compound  symmetry  theory  result  experimental value
Zr4N3  I4/mmm  r²SCAN  d_NN(Zr–N) 2.19 Å  -
La4MgGa3  P4/mmm  r²SCAN  CIELAB lightness 81; colour parameter a* -1; CIE b* -3; chroma C* 3  -
Rb3I2Br  Immm  r2SCAN+rVV10 shifted to the HSE06 gap  n(0) 1.67; ion-clamped dielectric constant 2.79; real part of the complex refractive index at 589 nm 1.70; zero-frequency electronic birefringence Δn(0) 0.002; birefringence Δn at 589 nm 0.002; reciprocal dispersive power 30  -
Co2ScSnO6  R3  r2SCAN+U  net magnetization 0.30 μB/atom  -
Zr3FeAu  Fmmm  r²SCAN  average volume of zirconium atoms by Bader partitioning 16.9 Å³; average volume of iron atoms by Bader partitioning 20.1 Å³; average volume of gold atoms by Bader partitioning 28.2 Å³  -
CsRb2PaS4  C2/m  HSE06  calculated smallest direct gap 2.93 eV; bandgap calculated with spin–orbit coupling (SOC) 2.66 eV; calculated direct band gap with SOC 2.72 eV  -
Y3NiSi3  Imm2  r²SCAN  net magnetization 0.11 μB/atom  -
ZrFe3Ge2  P63/mmc  r²SCAN  E_f -0.31 eV atom⁻¹  -
CsNaInI3  P21/m  r2SCAN+rVV10  hull distance 68 meV/atom; cohesive energy of the solid 2.68 eV atom⁻¹; density 4.20 g/cc; E_form (SOC) -1.184 eV atom⁻¹  -
La2YBi3  P-3m1  r2SCAN+rVV10  position of the reflectivity dip 630 nm; reflectance at the dip 39 %  -
Ti2AgN  Pmmn  r²SCAN  CIELAB lightness 77; colour parameter a* 1; CIE b* 3; chroma C* 3  -
Ta3Nb2Au2  P-1  r²SCAN  unscreened Drude plasma energy 4.12 eV; smallest eigenvalue of the unscreened plasma frequency tensor 3.58 eV; lowest volume plasmon energy E_p 15.47 eV; quasi-static Q_LSPR (−ε_1/ε_2) at 633 nm 0.30; percentage of solar radiation absorbed by an opaque slab 34 %; visible transmittance T_vis at a film thickness of 10 nm 18 %  -
PbNiCr2O8  P-3m1  r2SCAN+U  effective DOS N_v (T = 300 K) 5.5e+20 cm⁻³; energy offset ΔE to the next same-spin valence band 0.00 eV; magnitude of the VBM offset between spin channels 0.06 eV  -
ZrRh2Cu  Fm-3m  r²SCAN  unscreened plasma frequency 4.37 eV; RMS Fermi velocity 3.78 ×10⁵ m/s; product of electrical resistivity ρ and carrier mean free path λ 10.6 ×10⁻¹⁶ Ω m²  -
C6H18Cl4N2Pt  P21/c  r2SCAN+rVV10  shear modulus 7.5 GPa; E 18.8 GPa; lateral contraction ratio ν 0.25; density 2.43 g/cc; bulk modulus (K) 12.5 GPa; universal elastic anisotropy (A_U) 0.63  -
Cd(CH4N2S)2(SCN)2·2H2O  P-1  r2SCAN+rVV10  elastic tensor component C11 45.7 GPa; elastic tensor component C12 8.1 GPa; elastic tensor component C13 12.0 GPa; elastic tensor component C22 25.0 GPa; elastic tensor component C23 12.4 GPa; elastic tensor component C33 34.5 GPa  -
ZnGa2Se3S  P1  r²SCAN  elastic tensor component C45 -0.2 GPa; elastic tensor component C46 0.1 GPa; elastic tensor component C56 0.4 GPa  -
SrB2S4  Cccm  r2SCAN+SOC  band gap E_g including spin-orbit coupling (r2SCAN) 2.72 eV  -
potassium iodate  R3  r²SCAN  hull distance 0.0 meV/atom; cohesive energy of the solid 3.12 eV atom⁻¹; density 4.00 g/cc; E_form (SOC) -0.982 eV atom⁻¹  KIO3 (P1): density = 3.9 g/cm³ (293 to 298 K), formation enthalpy = -121.69 kcal/mol (298 K)
La6SbAs5  C2/m  r2SCAN+rVV10  electronic density of states N(E_F) with SO coupling 0.04 per eV per atom  -
Y2RhIrAl  Imm2  r²SCAN  bulk modulus K 121 GPa  -
PtGeO4  C2/m  r2SCAN+rVV10  volume 11.2 A^3/atom  -
Sr2CaLaIr  P4/mmm  r²SCAN  average volume of strontium atoms by Bader partitioning 26.4 Å³; average volume of calcium atoms by Bader partitioning 62.4 Å³; average volume of lanthanum atoms by Bader partitioning 39.1 Å³; average volume of iridium atoms by Bader partitioning 48.1 Å³  -
LiMnCl3  R-3  r2SCAN+U  E_f -1.80 eV atom⁻¹  -